First-principles data

hybrid DFT (HSE06) predicts that Sn4 Sr1 Te5(011) surface in Immm (half a plane of Te termination above Sn, Te, Sn, Te and Sr, from the bulk band edges) has an E_vac − E_VBM of 4.57 eV.
DFT (r2SCAN) predicts that monoclinic silicon pyrophosphate(110) surface (O termination above half a plane of O, O, PO, PO, half a plane of O and O, from the bulk band edges) has an E_vac − E_VBM of 11.14 eV.
DFT (r2SCAN) gives Ge1 Si7(111) surface in P-43m (4 Si termination above GeSi3, from the bulk band edges) an E_vac − E_VBM of 5.05 eV.
hybrid DFT (HSE06) predicts that the (100) surface of KAgSe in P4/nmm (ending in KAgSe over KAgSe, from the bulk band edges) has an E_vac − E_VBM of 4.25 eV.
hybrid DFT (HSE06) predicts that Cu1 Mg5 O6(021) surface in C2/m (half a plane of O termination above half a plane of Cu, half a plane of O and Mg, from the bulk band edges) has an E_vac − E_VBM of 6.33 eV.
DFT (r2SCAN) predicts that Ba6 O1 Si2(010) surface in P21/c (Ba termination above Ba and Si, from the bulk band edges) has an E_vac − E_VBM of 1.93 eV.
hybrid DFT (HSE06) predicts that the (110) surface of CuGaTeSe in I212121 (ending in CuGaTe2 over CuGaSe2, from the bulk band edges) has an E_vac − E_VBM of 5.34 eV.
DFT (r2SCAN) predicts that the (110) surface of elpasolite Rb2NaYF6 in Fm-3m (ending in half a plane of F over Rb2NaYF2, from the bulk band edges) has an E_vac − E_VBM of 8.77 eV.
r²SCAN+rVV10 predicts that Ca6 Se8 Zr1(210) surface in Fm-3m (Se termination above Ca2ZrSe2, from the bulk band edges) has an E_vac − E_VBM of 5.53 eV.
hybrid DFT (HSE06) predicts that the (100) surface of Bi4O7 in P-1 (ending in half a plane of Bi2O2 over BiO2, from the bulk band edges) has an E_vac − E_VBM of 5.42 eV.
hybrid DFT (HSE06) predicts that the (001) face of yttrium tantalate (YTaO4) in P21/c (O termination above O and YTa, from the bulk band edges) has an E_vac − E_VBM of 7.34 eV.
hybrid DFT (HSE06) predicts that the (110) face of dicalcium cuprate (Ca2CuO3) in Immm (Ca2CuO2 termination above O, from the bulk band edges) has an E_vac − E_VBM of 4.75 eV.
hybrid DFT (HSE06) predicts that the (110) surface of Ca3Mo2O7 in Cc (ending in O (out of CaO) over Ca (out of CaO) and MoO2, from the bulk band edges) has an E_vac − E_VBM of 3.88 eV.
hybrid DFT (HSE06) predicts that Ag1 Ba2 O6 Te1(001) surface in I4/m (half a plane of Ba termination above O, from the bulk band edges) has an E_vac − E_VBM of 4.31 eV.
hybrid DFT (HSE06) gives Br1 H1 K2 O1(012) surface in P21/m (KHBr termination above O, from the bulk band edges) an E_vac − E_VBM of 6.12 eV.
DFT (r2SCAN) gives the (001) surface of tetragonal Na3PS4 in P-421c (ending in 2 S over Na, from the bulk band edges) an E_vac − E_VBM of 5.86 eV.
hybrid DFT (HSE06) predicts that Rh5 Sb5 Ta4(110) surface in I-4 (Sb termination above Rh, from the bulk band edges) has an E_vac − E_VBM of 5.05 eV.
hybrid DFT (HSE06) gives Ca3 Cu1 Ir1 O6(11-1) surface in C2/c (Ca termination above CaO2, from the bulk band edges) an E_vac − E_VBM of 3.70 eV.
hybrid DFT (HSE06) gives Ag1 Nb2 P1 S10(100) surface in C2/c (S termination above 2 S, from the bulk band edges) an E_vac − E_VBM of 5.74 eV.
r²SCAN+rVV10 predicts that the (100) face of scandium oxyiodide (ScOI) in C2/m (I termination above I and 2 Sc, from the bulk band edges) has an E_vac − E_VBM of 6.03 eV.
r²SCAN+rVV10 predicts that Au1 P1 S4(110) surface in P-1 (S termination above S and S, from the bulk band edges) has an E_vac − E_VBM of 5.95 eV.
hybrid DFT (HSE06) predicts that the (110) surface of HgF2 in Fm-3m (ending in half a plane of HgF2 over HgF2, from the bulk band edges) has an E_vac − E_VBM of 8.74 eV.
DFT (r2SCAN) gives Ca3 Cu2 O5(001) surface in Immm (O termination above Ca, from the bulk band edges) an E_vac − E_VBM of 3.55 eV.
DFT (r2SCAN) gives the (100) surface of γ-Ca2SiO4 in Pnma (ending in Ca over 2 O, from the bulk band edges) an E_vac − E_VBM of 4.76 eV.
hybrid DFT (HSE06) predicts that Ga2 Ru1(001) surface in Fddd (Ga2 Ru1 termination above Ga2 Ru1, from the bulk band edges) has an E_vac − E_VBM of 4.01 eV.
hybrid DFT (HSE06) gives Ca2 O8 Se3(010) surface in P-1 (O termination above O, Se and Se, from the bulk band edges) an E_vac − E_VBM of 7.27 eV.
hybrid DFT (HSE06) gives the (101) surface of Hf7ZrO16 in I-4m2 (ending in 2 O over 2 O and Hf3Zr, from the bulk band edges) an E_vac − E_VBM of 8.19 eV.
hybrid DFT (HSE06) gives the (001) surface of BiSb3S6 in P21/m (ending in S over S and Sb, from the bulk band edges) an E_vac − E_VBM of 6.34 eV.
DFT (r2SCAN) gives Cu2 Mg1 Se4 Si1(105) surface in I-42m (Cu termination above Se and Mg, from the bulk band edges) an E_vac − E_VBM of 5.04 eV.
DFT (r2SCAN) gives olivine-type calcium thiosilicate(010) surface (half a plane of Ca termination above S, from the bulk band edges) an E_vac − E_VBM of 5.33 eV.
hybrid DFT (HSE06) predicts that F4 La2 Te1(10-11) surface in R-3m (F termination above La, from the bulk band edges) has an E_vac − E_VBM of 4.93 eV.
hybrid DFT (HSE06) predicts that Ca1 Ge2 Sr3(121) surface in Ibam (Sr termination above Sr and SrCa, from the bulk band edges) has an E_vac − E_VBM of 2.55 eV.